Computed values

SOGGA11 run on Pt3ZnSb2 (Cmcm, no. 63) finished: density of states N(E) averaged over approximately EF ± 0.4 eV = 0.386 states/eV per atom
r2SCAN+rVV10 run on Ag9Zn2 (C2/m, no. 12) finished: density of states N(E) averaged over approximately EF ± 0.4 eV = 0.260 states/eV per atom
r2SCAN meta-GGA run on SrCa3Ir2Ag2N2 (Pmma) finished: density of states N(E) averaged over approximately EF ± 0.4 eV = 0.367 states/eV per atom, total energy with respect to the Fmmm-ordered phase = -5.678 meV/atom
vdW-DF-C09 run on Lu8AsPS4 (Amm2, no. 38), lattice fixed to that of Sc8AsPS4 finished: density of states N(E) averaged over approximately EF ± 0.4 eV = 0.462 states/eV per atom
DFT (PBEsol) run on Zr4NiPt3Ge4 (Pm, no. 6), +3% [010] uniaxial strain finished: density of states N(E) averaged over approximately EF ± 0.4 eV = 0.373 states/eV per atom, strain energy = 8.434 meV/atom, σ (uniaxial, tension positive) = 5.554 GPa
HSE06+D3(BJ) run on NbMo3Se7Te (P3m1) finished: density of states N(E) averaged over approximately EF ± 0.4 eV = 0.217 states/eV per atom
DFT (PBEsol) run on Ti2Si2O7 (C2/m, no. 12) finished: density of states N(E) averaged over approximately EF ± 0.4 eV = 0.472 states/eV per atom, degree of spin polarisation around EF = 72.25 %, maximum atom-resolved spin moment = 0.761 μB
DFT (PBEsol) run on NiPtAg4Cu10 (Pm), -1.5% uniaxial strain along [001] finished: density of states N(E) averaged over approximately EF ± 0.4 eV = 0.397 states/eV per atom, strain energy = 1.756 meV/atom, σ (uniaxial, tension positive) = -2.885 GPa
r2SCAN+D3(BJ) run on V3ZrS8 (R-3m, no. 166) finished: density of states N(E) averaged over approximately EF ± 0.4 eV = 0.440 states/eV per atom, degree of spin polarisation around EF = 84.82 %, maximum atom-resolved spin moment = 1.200 μB
HSE06 hybrid DFT run on ThSi2-type YSi2 finished: density of states N(E) averaged over approximately EF ± 0.4 eV = 0.354 states/eV per atom
r2SCAN meta-GGA run on Pb2CdSnTe4 (Imma, no. 74), ordered Imma structure with 46% unlike-atom pairs (remark: doubtful) finished: density of states N(E) averaged over approximately EF ± 0.4 eV = 0.094 states/eV per atom
PBEsol+U run on U4Te3O4 (I4/mmm) (remark: doubtful) finished: density of states N(E) averaged over approximately EF ± 0.4 eV = 0.604 states/eV per atom, degree of spin polarisation around EF = 88.87 %
r2SCAN meta-GGA run on ZrVN2 (P3m1, no. 156), biaxially strained by +2% in the (0001) plane finished: density of states N(E) averaged over approximately EF ± 0.4 eV = 0.586 states/eV per atom, average of the two in-plane principal stresses (tension taken as positive) = 8.214 GPa
r2SCAN+SOC run on TiVRh (P2/c), -1.5% biaxial strain in the (001) plane finished: density of states N(E) averaged over approximately EF ± 0.4 eV = 0.956 states/eV per atom
OFR2 run on NbS2 (P6_3/mmc, no. 194) finished: density of states N(E) averaged over approximately EF ± 0.4 eV = 0.594 states/eV per atom
WC run on CuTa2O6 (Cmmm, no. 65) finished: density of states N(E) averaged over approximately EF ± 0.4 eV = 0.447 states/eV per atom, maximum atom-resolved spin moment = 0.003 μB
DFT (PBEsol) run on NbZrW2C4 (P-1, no. 2) finished: density of states N(E) averaged over approximately EF ± 0.4 eV = 0.369 states/eV per atom, highest Γ-point phonon frequency of the simulation cell = 723.7 cm⁻¹, total energy with respect to the P2/m-ordered phase = 23.36 meV/atom
r2SCAN meta-GGA run on Ba2ZrBiO6 (P21/c) (remark: doubtful) finished: density of states N(E) averaged over approximately EF ± 0.4 eV = 0.193 states/eV per atom
BLYP run on Cu9AuSn2 (P4/mmm, no. 123), lattice fixed to that of Pd9AuSn2 finished: density of states N(E) averaged over approximately EF ± 0.4 eV = 0.328 states/eV per atom
BEEF-vdW run on BaLuP2O8 (P-3m1, no. 164), (0001) plane strained biaxially by +2%, remaining dimensions unchanged finished: density of states N(E) averaged over approximately EF ± 0.4 eV = 0.857 states/eV per atom, strain energy = 5.982 meV/atom, average of the two in-plane principal stresses (tension taken as positive) = 3.109 GPa
HSEsol run on Co6Al5Si (Cmmm, no. 65) finished: density of states N(E) averaged over approximately EF ± 0.4 eV = 0.280 states/eV per atom, degree of spin polarisation around EF = 27.82 %, maximum atom-resolved spin moment = 0.739 μB
TM run on C4H12AuN2O6 (C2/c, no. 15) finished: density of states N(E) averaged over approximately EF ± 0.4 eV = 0.111 states/eV per atom
mBEEF run on Zr2Si (Pnma, no. 62), biaxially strained by +2.4% in the (001) plane finished: density of states N(E) averaged over approximately EF ± 0.4 eV = 0.849 states/eV per atom
DFT (PBEsol) run on Sc3In3SnSe8 (R-3m, no. 166), pressurized to 2 GPa finished: density of states N(E) averaged over approximately EF ± 0.4 eV = 0.247 states/eV per atom
revTPSS run on Mo3Co4Ni5 (P4/mmm, no. 123), -2.25% [110] uniaxial strain finished: density of states N(E) averaged over approximately EF ± 0.4 eV = 1.276 states/eV per atom
DFT (PBEsol) run on MgFePd6 (Cmmm, no. 65) finished: density of states N(E) averaged over approximately EF ± 0.4 eV = 0.896 states/eV per atom, degree of spin polarisation around EF = -22.35 %, maximum atom-resolved spin moment = 3.231 μB, total energy with respect to the I4mm-ordered phase = 0.299 meV/atom
DFT (PBEsol) run on PbSi6C3Ge4 (R3m) finished: density of states N(E) averaged over approximately EF ± 0.4 eV = 0.126 states/eV per atom
DFT (PBEsol) run on Pb5Se6 (C2/m, no. 12) finished: density of states N(E) averaged over approximately EF ± 0.4 eV = 0.560 states/eV per atom
r2SCAN meta-GGA run on La3Ag2NiGa2Sn (Amm2, no. 38) finished: density of states N(E) averaged over approximately EF ± 0.4 eV = 0.612 states/eV per atom
r2SCAN meta-GGA run on CrGeAl2 (I4/mmm, no. 139), [100], [001] shear strain component = +5.4% finished: density of states N(E) averaged over approximately EF ± 0.4 eV = 0.384 states/eV per atom, maximum atom-resolved spin moment = 2.603 μB
r2SCAN meta-GGA run on NbRu2 (P6_3/mmc, no. 194) finished: density of states N(E) averaged over approximately EF ± 0.4 eV = 0.989 states/eV per atom
r2SCAN meta-GGA run on NbW (I4_1/amd, no. 141) finished: density of states N(E) averaged over approximately EF ± 0.4 eV = 0.703 states/eV per atom